Calculated properties

one adsorbed Ti atom on an Ag(111) substrate | r2SCAN+rVV10 | d$_{min}$(adatom–Ag) at the lowest-energy adsorption site: 2.73 angstrom | vertical adatom height in the most favourable adsorption site, referenced to the clean surface's outermost atom: 2.07 angstrom | Bader charge at the most stable site: 0.83 e | abs(m$_{s}$) of the adatom from Hirshfeld partitioning, lowest-energy adsorption site: 2.45 μB | relative energy of the hcp site with respect to the fcc site: -0.005 eV